Calculated properties

compound; space group; case; functional; remark; result; expt.
Ti2TaMoC3; P-1; P-1 ordered phase, 80% dissimilar pairs; hybrid DFT (HSE06); -; electronic DOS in a window of about ±0.4 eV centered on the Fermi energy 0.334 states/eV per atom; -
Ti7Te; Fm-3m; P = 9 GPa; DFT (r2SCAN); -; electronic DOS in a window of about ±0.2 eV centered on the Fermi energy 1.185 states/eV per atom; -
ScMnGe; P4/nmm; -; DFT (r2SCAN); -; "electronic DOS in a window of about ±0.2 eV centered on the Fermi energy 0.493 states/eV per atom; spin polarization around the Fermi energy -52.27 %; largest local magnetic moment (spin contribution) 3.886 μ_B"; -
C4H16B5NO11; P1; -; HSE12; -; computed VBM–CBM gap 7.7 eV; -
VSn2S4Se2; C2/m; -; rVV10; -; E_f -0.5 eV/atom; -
Cr2ZrTi2CO4; Imm2; at the lattice parameters of Cr2ZrTi2CN4; DFT (r2SCAN); doubtful; magnetization M 0.6 μB/atom; -
Pb4SnSe2Te3; R-3m; -; DFT (PBEsol); doubtful: the gap is so narrow that the bands may be inverted; me* 0.12 m_e; -
36H-SiC; -; uniaxial [0001] strain of +1.5%; r2SCAN+D4; -; me* 0.52 m_e; unstrained SiC (α, wurtzite, P63mc): electron mass 0.6 m_e